First-principles data

Crystal	Space group	Case	Functional	Result
C10H18CuN6S2	P-1	-	r2SCAN+rVV10 shifted to the HSE06 gap	long-wavelength refractive index 1.97; ε_inf 3.89; n at 589 nm 2.18; Δn (long-wavelength limit) 0.623; Δn at 589 nm 0.995; E_onset (direct absorption, α = 1/μm) 2.31 eV
Mg2Ir2Zn	P4/mbm	193Ir Mössbauer spectrum	r2SCAN	Ir isomer shift relative to Ir metal 0.51 mm/s
La6BiTe5	C2/m	-	r2SCAN+rVV10	calculated electronic band gap 0.0 eV
Ag4AuSn	Amm2	-	r2SCAN	450 nm reflectance 67 %; 550 nm reflectance 77 %; 633 nm reflectance 80 %; 650 nm reflectance 80 %
Cr4InGeN2	P-6m2	-	r2SCAN	⟨ε2^inter⟩ (800–2500 nm) 32
Co21In2B6	Fm-3m	-	r2SCAN	log-log slope of magnetic moment versus volume 1.50; hydrostatic bulk modulus 207 GPa
Sn4SF6	Cmc21	-	r2SCAN+rVV10	E_f -2.0 eV atom⁻¹
Rb2TeS2	Cmc21	-	r2SCAN+rVV10	density of states effective mass for electrons 1.8 m₀; effective density of states for electrons at T = 300 K 6e+19 cm⁻³; E_CB2 − E_CB1 0.19 eV; hole effective mass 1.8 m₀; hole DOS effective mass 2.4 m₀; valence band effective density of states Nv at 300 K 9.1e+19 cm⁻³